First-principles data

r²SCAN gives orthorhombic Ti4MoNi3 [Pmm2] a V/N of 14 A^3/atom.
r²SCAN gives monoclinic SrCu2Sn2Bi4 [P21/m] a formation energy per atom of -0.2 eV atom⁻¹.
r²SCAN gives the (112) monoclinic Sr4Ru2TeO12 surface [C2/m] a specific surface energy of 0.9 J/m2.
r²SCAN+rVV10 gives YZn3GaBi4 [P-3] a formation energy per atom of -0.2 eV atom⁻¹.